Calculated properties

* MgThN2 (space group Imma): r2SCAN meta-GGA calculated band gap 1.51 eV
* Al₂InMgAsSe₄ (space group P1): r²SCAN+rVV10 shear modulus 21 GPa, Young's modulus 55 GPa
* LaLi₃N₂ (space group I4̄2d): HSE06 hybrid DFT calculated least direct gap 2.78 eV
* NbIn₁₇Sb₆S₃₆ (space group Pm): HSEsol density 4.71 g/cm³
* Hf₂Ga₄Sc₃NaN₁₀ (space group R3m): r2SCAN meta-GGA Young's modulus 250 GPa
* Pd₂Se (space group I4/mmm): r2SCAN meta-GGA calculated band gap 0.00 eV [experiment: Pd2Se (phase not stated): band gap 0 eV (a metal, no gap)]
* Sn₂InCuCo₃Nb₃ (space group Imm2): r2SCAN meta-GGA volume 16.3 Å³ per atom
* Pd2IrSiTe2 (space group Pnma), (001) surface, slab: large: RPBE adsorption energy of H by RPBE -0.03 eV, adsorption energy of S by RPBE 0.29 eV, adsorption energy of H less that of S by RPBE -0.33 eV